Calculated properties

r²SCAN gives an O atom (bonded to 1 In and 2 Ga; 3.91 Å from the defect) at an O vacancy holding two H (charge 0; as two H on metals; the missing O was bonded to 2 In, 1 Ga and 1 Zn; nearest metals Ga at 1.8 Å, In at 2.2 Å, In at 2.3 Å, Zn at 2.3 Å and In at 3.6 Å) in a-InGaZnO4 obtained at a quenching rate of 270 K ps⁻¹ (remark: such values missed their lab check; a learned potential made the glass) a ¹⁷O quadrupolar coupling constant C_Q of 6.28 MHz and a η (EFG) of 0.31. r²SCAN predicts that an O atom (bonded to 1 In and 2 Ga; 3.23 Å from the defect) at an O vacancy holding one H (charge -1; as H on metal; the missing O was bonded to 1 In and 2 Ga; nearest metals Ga at 1.5 Å, Ga at 1.7 Å, In at 2.7 Å, Zn at 3.1 Å and In at 3.5 Å) in amorphous In-Ga-Zn oxide (In:Ga:Zn = 1:3:2) (remark: such values missed their lab check; a learned potential made the glass; metals trap two of the electrons, and in HSE06 such forms are almost never as stable as charge +1) has a ¹⁷O quadrupolar coupling constant C_Q of 6.08 MHz and a η (EFG) of 0.24. r²SCAN predicts that an O atom (bonded to 1 In and 3 Zn; 2.60 Å from the defect) at an O vacancy holding two H (charge +2; as one H on metal and a hydroxyl; the missing O was bonded to 3 In; nearest metals In at 2.1 Å, In at 2.2 Å, In at 2.9 Å, Zn at 3.5 Å and In at 3.6 Å) in amorphous indium zinc oxide with an atomic In:Zn ratio of 1:5 (remark: such values missed their lab check; a learned potential made the glass; the sign means little, as η is near 1) has a ¹⁷O quadrupolar coupling constant C_Q of -2.18 MHz and a η (EFG) of 0.99. LAK on r2SCAN geometries gives an O atom (bonded to 1 In, 1 Ga and 1 Zn; 3.97 Å from the defect) at an O vacancy holding one H (charge +1; as H on metal; the missing O was bonded to 1 Ga and 2 Zn; nearest metals Ga at 1.9 Å, Zn at 2.0 Å, Zn at 2.8 Å, Zn at 3.0 Å and Zn at 3.3 Å) in amorphous In-Ga-Zn oxide (In:Ga:Zn = 2:1:1) (remark: such values missed their lab check; a learned potential made the glass) a ¹⁷O quadrupolar coupling constant C_Q of 4.80 MHz.